DFT-HSE06 predicts that LiVTeO6 [P-31c] has a computed minimum vertical gap between the valence and conduction bands of 3.00 eV, a computed E_gap with SO coupling of 2.84 eV and a computed direct band gap with SOC of 3.00 eV.
DFT-r2SCAN gives La2Rh3PdSb4 [P-4m2] an interband ε2 at 3 eV of 10 and an interband ε2 at 5 eV of 7.6.
r²SCAN+rVV10 gives LiUI4Cl2 [C2] a magnitude of the U spin magnetic moment with spin-orbit coupling of 1.15 Bohr magnetons.
DFT-r2SCAN gives BaSrAuGeSi2 [Fmmm] a Ba 5d partial density of states at the Fermi level per eV per Ba atom of 0.31, a Sr 4d partial density of states at the Fermi level per eV per Sr atom of 0.16, an Au 5d partial density of states at the Fermi level per eV per Au atom of 0.022, a Ge 4s partial density of states at the Fermi level per eV per Ge atom of 0.008, a Ge 4p partial density of states at the Fermi level per eV per Ge atom of 0.14 and a Si 3p partial density of states at the Fermi level per eV per Si atom of 0.14.
r²SCAN+rVV10 predicts that HgGeS [Pmmn] has an electronic DOS at the Fermi energy of 0.052 per eV per atom.
DFT-HSE06 predicts that K2Bi2PaS6 [C2/m] has a computed electronic band gap of 2.05 eV.
DFT-r2SCAN predicts that La2Pd6Zn [P-3m1] has a lightness in the CIE L*a*b* color space of 76, a CIE 1976 a* coordinate of 0.00, a b* (CIELAB color) of -1 and a CIELAB chroma C* of 1.
DFT-r2SCAN predicts that langasite-type Sr3Al3NbSi2O14 has a Si-site Vzz of -2.38 ×10²¹ V/m² and a (Vxx − Vyy)/Vzz at the Si site of 0.00.